* 2H delafossite AgAlO2, Se-on-Ag substitution, substituted fraction x = 1/8: DFT-HSE06 calculated largest energy gap near the Fermi level 1.616 eV, calculated energy of the lowest unoccupied state relative to the highest occupied state 0.000 eV [observed: undoped AgAlO2 (β, cristobalite type): band gap 2.83 eV]
* K2NaTiOF5 (I4mm), neutral Na-on-K antisite, 30-atom cell: DFT-HSE06 calculated largest energy gap near the Fermi level 5.935 eV, calculated energy of the lowest unoccupied state relative to the highest occupied state 5.935 eV
* Se8SnTi2Zr, nanosheet: DFT-HSE06 calculated largest energy gap near the Fermi level 0.450 eV, calculated energy of the lowest unoccupied state relative to the highest occupied state 0.450 eV
* Pt2CuS4 (P2/m): DFT-r2SCAN calculated largest energy gap near the Fermi level 0.259 eV, calculated energy of the lowest unoccupied state relative to the highest occupied state 0.259 eV
* orthorhombic perovskite CaO3Ti: HISS calculated largest energy gap near the Fermi level 4.741 eV, calculated energy of the lowest unoccupied state relative to the highest occupied state 4.741 eV [observed: band gap 3.5 eV (approximate value)]
* Cd3HgTe6Zn2 (Pm), neutral Te vacancy defect (next to 2 Cd, 1 Hg and 1 Zn), 24-atom supercell: mBEEF calculated largest energy gap near the Fermi level 1.075 eV, calculated energy of the lowest unoccupied state relative to the highest occupied state 1.075 eV
* Y4N2STe2 (C2/m), neutral Te vacancy, 27-atom cell: DD-RSH-CAM (remark: doubtful: the moment doesn't fit the electron count, so bands are partly filled on this k-mesh) calculated largest energy gap near the Fermi level 1.009 eV, calculated energy of the lowest unoccupied state relative to the highest occupied state 0.000 eV, total spin magnetic moment of the cell 1 μ_B, largest on-site spin moment 0.042 μ_B
* PtSe (P4_2/m): TASK calculated largest energy gap near the Fermi level 0.427 eV, calculated energy of the lowest unoccupied state relative to the highest occupied state 0.427 eV
* As4Ga6InP3 (P1), neutral Ga vacancy defect (site 6 of 6), 28-atom supercell: DFT-HSE06 calculated largest energy gap near the Fermi level 1.314 eV, calculated energy of the lowest unoccupied state relative to the highest occupied state 0.000 eV
* Bi2MgO6 (P4_2/mnm), As-on-Bi substitution, 25% As-doped: HISS+SOC (remark: doubtful) calculated largest energy gap near the Fermi level 2.384 eV [observed: undoped Bi2MgO6 (P42/mnm): optical gap 1.8 eV (diffuse reflectance)]
* antifluorite CMg2, W-on-Mg substitution, substituted fraction x = 1/32: DFT-HSE06 (remark: doubtful: the moment doesn't fit the electron count, so bands are partly filled on this k-mesh) calculated largest energy gap near the Fermi level 1.041 eV, calculated energy of the lowest unoccupied state relative to the highest occupied state 0.000 eV, total spin magnetic moment of the cell 3.25 μ_B, largest on-site spin moment 1.492 μ_B
* AlIn2P3 (C222_1), Hg-on-In substitution (site 1 of 2), substituted fraction x = 1/8: DFT-r2SCAN calculated largest energy gap near the Fermi level 1.719 eV, calculated energy of the lowest unoccupied state relative to the highest occupied state 0.000 eV